{"formula": "cubic strontium titanate", "measured": "band gap = 3.3 eV (cubic perovskite, indirect, approximate)", "xc": "PBE", "calculated band gap [eV]": 1.9}